{"compound": "Cd2MnSeTe2", "space_group": "No. 44", "system": "-3% biaxial strain in the (001) plane, other dimensions held", "method": "DFT (PBEsol)", "total magnetic moment per atom [μB per atom]": 0.83}
{"compound": "Mg2Cd2Se3Te", "space_group": "No. 8", "method": "HSE06@PBE", "calculated Eg [eV]": 1.73}